compound  space group  case  method  E_surf [J m⁻²]
alpha-LiAlO2(11-20) surface  No. 166  7.0 Å slab  CHGNet 0.3.0 (machine-learned potential)  1.51